First-principles data

| crystal | system | functional | remark | equilibrium charge state for E_F = E_VBM of 4H-SiC [e] | stable charge state at the CBM of 4H-SiC [e] |
|---|---|---|---|---|---|
| O vacancy near the interface of SiO2 on the ±c polar faces of 4H-SiC | 0.9 Å into the amorphous SiO2 from interface 1, the Si face, (0001), of 4H-SiC against SiO2 | HISS | one site in one model; shallow levels aren't counted | 2 | 0.00 |